Calculated properties

1. interface between W3Ir and a-HfSiO4: DFT (r2SCAN) (remark: a learned potential made the glass; this method failed a lab check: effective work function on HfO₂) WF_eff 4.452 eV
2. crystalline TaZrC2 on amorphous ZrO2 with 2 O/nm² between them: DFT (r2SCAN) (remark: a learned potential made the glass; this method failed its lab check) WF_eff 4.681 eV
3. interface between crystalline Ru and a-Al2O3, with 7 interfacial O atoms per nm²: DFT (r2SCAN) (remark: a learned potential made the glass; this method failed its lab check) WF_eff 5.984 eV
4. crystalline Zr3AlC4 on amorphous ZrO2: DFT (r2SCAN) (remark: a learned potential made the glass; this method failed its lab check) WF_eff 3.479 eV